DFT results

When VPt12In3 in P4/mmm, #123 is calculated with r2SCAN, the electrons per atom (filled shells, In 5p) is 2.1 and the band centre from the Fermi level (filled shells, In 5p) is -4.76 eV.
We ran r2SCAN on PrMgGa in P-62m, #189 and found that its plasma frequency is 1.07 eV, its rms Fermi velocity is 3.22 ×10⁵ m/s, its resistivity times mean free path is 151 ×10⁻¹⁶ Ω m², its lowest plasma frequency is 0.82 eV, its highest plasma frequency is 1.44 eV and its resistivity times mean free path along best axis is 87.6 ×10⁻¹⁶ Ω m².
When Sr2IrAgN in P4/mmm, #123 is calculated with r2SCAN, the nearest neighbours (Ir–N) is 1.89 Å, the nearest neighbours (Sr–N) is 2.72 Å and the nearest neighbours (Sr–Ag) is 3.31 Å.
We ran r2SCAN + spin-orbit coupling on Cs2ZnMnF6 in Fm-3m, #225 and found that its magnetic anisotropy constant is -0.030 MJ/m³ and its magnetic anisotropy energy is -0.030 meV per magnetic atom.